ωB97X run on ordered Cu2Cd0.5Hg0.5Cl4 in Amm2, No. 38 finished: calculated direct gap E_g,dir = 6.824 eV